Task: estimate the r²SCAN result for the Gd₃Pt (021) surface (Pnma, orthorhombic).
Answer: work function 3.25 eV

Task: estimate the r²SCAN+rVV10 result for the Zr₅N₂ (310) surface (C2/c, monoclinic).
Answer: work function 3.55 eV

Q: What does r²SCAN give for the Lu₃In (10-10) surface (P6₃/mmc, hexagonal)?
A: The work function is 3.72 eV.

Q: What does r²SCAN give for the hexagonal MnNiGa (11-24) surface (P6₃/mmc, hexagonal)?
A: The work function is 4.39 eV.

Task: estimate the r²SCAN result for the Li₂CuP (0001) surface (P6₃/mmc, hexagonal).
Answer: work function 1.62 eV

Q: What does r²SCAN give for the (012) surface of Zr2SeS2 (Fddd)?
A: The work function is 4.07 eV.

Task: estimate the r²SCAN result for the (110) surface of Zr8C2O (C2/m).
Answer: work function 3.33 eV

Task: estimate the r²SCAN result for the Zr₂MnFe₃ (11-23) surface (R-3m, rhombohedral).
Answer: work function 3.73 eV

Q: What does r²SCAN+rVV10 give for the Sc₂Fe₃Ru (10-12) surface (P6₃/mmc, hexagonal)?
A: The work function is 3.45 eV.

Q: What does r²SCAN+rVV10 give for the Ti₅Te₄ (110) surface (I4/m, tetragonal)?
A: The work function is 3.96 eV.

Task: estimate the r²SCAN result for the ScPd₆Si₄ (11-22) surface (P-6m2, hexagonal).
Answer: work function 4.26 eV

Task: estimate the r²SCAN result for the orthorhombic dichromium boride (012) surface.
Answer: work function 4.44 eV
In experiments on Cr2B (Fddd), the work function is 2.46 eV (extrapolated to 0 K from linear high-temperature dependence).